Calculated properties

A (001)-cut slab of Ga₆Ir₄Y (about 9 Å thick, orientation given in the ordered crystal's axes, with cadmium in place of the outermost gallium) was studied in DFT-PBEsol, where its density of electronic states g(E) within roughly 0.2 eV on either side of the Fermi level equals 0.647 states/eV per atom.
Within TM, a (010)-cut slab of AuHfN (about 10 Å thick, orientation given in the ordered crystal's axes, with mercury in place of the outermost gold) is found to have a density of electronic states g(E) within roughly 0.2 eV on either side of the Fermi level of 0.208 states/eV per atom.
The (101) surface of CaMnSb2 (P4/nmm) (7.9 Å film) was studied in DFT-PBEsol (remark: not the ground state), where its density of electronic states g(E) within roughly 0.2 eV on either side of the Fermi level equals 0.570 states/eV per atom, its spin polarization around the Fermi energy equals 14.88 % and its largest local magnetic moment (spin contribution) equals 2.449 μ_B.
The (11-20) surface plane of trigonal Hf₂S (dihafnium sulfide) (#164) (10.3 Å thick layer) was studied in DFT-HSE06, where its density of electronic states g(E) within roughly 0.2 eV on either side of the Fermi level equals 0.362 states/eV per atom.
monoclinic ordered Ba₀.₅Sr₁.₅Zn(110) (#12) (4.3 Å thick layer) was studied in DFT-HSE06, where its density of electronic states g(E) within roughly 0.2 eV on either side of the Fermi level equals 0.994 states/eV per atom.
Within DFT-r2SCAN, the (100) surface of IrRhNi2 (I-4m2) (7.2 Å film) is found to have a density of electronic states g(E) within roughly 0.2 eV on either side of the Fermi level of 1.538 states/eV per atom.
A (010)-cut slab of PtZr₂Ge (about 8 Å thick, orientation given in the ordered crystal's axes, with gold in place of the outermost platinum) was studied in DFT-r2SCAN, where its density of electronic states g(E) within roughly 0.2 eV on either side of the Fermi level equals 0.798 states/eV per atom.
Within MS-B86bl, a (10-11)-cut slab of In₄Rh₂Ir (about 8 Å thick, orientation given in the ordered crystal's axes, with aluminum in place of the outermost indium) is found to have a density of electronic states g(E) within roughly 0.2 eV on either side of the Fermi level of 0.499 states/eV per atom.